We ran DFT-PBEsol on Cd3HgZnTe5 in P1 and found that its mean interatomic distance between mercury and its 4 nearest neighbouring atoms is 2.815 angstrom.
When Mg3HgGe2Se8 in C2 is calculated with DFT-PBE, the mean interatomic distance between mercury and its 4 nearest neighbouring atoms is 2.720 angstrom and the mean interatomic distance between magnesium and its 4 nearest neighbouring atoms is 2.617 angstrom.